First-principles data

BaSr2CaS4 in Cmmm / TPSS (remark: doubtful: it includes the strain energy of another functional's geometry) / energy relative to the composition-weighted average of Sr3CaS4 and Ba3CaS4 in their Cmmm forms: -1.762 meV atom⁻¹